Simulation summary

Within Boltzmann equation in r2SCAN+rVV10, CuZn2GaS4 in I-42m is found to have a coherence fraction κC/(κP + κC) at 300 K from r2SCAN BTE calculations of 1.00 %, a r2SCAN Boltzmann-transport lattice thermal conductivity anisotropy (highest/lowest direction) at 300 K of 1.06, a smallest principal value of the lattice thermal conductivity tensor at 300 K from the Boltzmann transport equation with r²SCAN of 17.21 W/(m K), a mean phonon Γ/ω at 300 K (r2SCAN BTE) of 1.90 % and a mean phonon thermal conductivity κph at 300 K calculated using r2SCAN with van der Waals corrections of 17.57 W/(m K).
the barium lutetium oxide Ba3Lu4O9 in R3, #146 was studied in r2SCAN, of the electrons alone, at long wavelengths, where its birefringence equals 0.035 and its index of refraction equals 2.007.
the bismuth magnesium manganese oxide Bi2MgMnO6 in C2/c, #15 was studied in r2SCAN+U, where its magnetic moment equals 0.00 μ_B/atom.
Within r2SCAN0, the cesium hafnium oxide Cs2Hf2O5 in C2/m, #12 is found to have a calculated band gap Eg of 6.52 eV.
Within r2SCAN, In4AsSe3 in I4/mmm, #139 is found to have a spread of the SC gap Δ(k) over the FS (r2SCAN, incl. any SOC correction) of 35 %, a r2SCAN London penetration depth λL in the clean limit, including any SOC correction of 42 nm, a ξ0 (clean limit, r2SCAN + any SOC correction) of 235 nm, an electron–phonon coupling constant times mean square phonon energy (r2SCAN, including any spin–orbit correction) of 109 meV² and an Allen-Dynes logarithmic average frequency ωln (r2SCAN, any SOC correction included) of 11.2 meV.
Within r2SCAN, the (10-16) facet of Y-Pt-In compound YPt2In in P6_3/mmc, #194 is found to have a surface formation energy of 1.32 J m-2.
Al2Se3 in Cc was studied in r2SCAN, where its E_f equals -1.01 eV per atom. In the lab, it shows a formation enthalpy of -566.9 kJ/mol, or -1.175 eV/atom (monoclinic, 298.15 K).
The (211) surface of Ga2GeS in I-42d was studied in r2SCAN, where its surface formation energy equals 0.70 J m-2.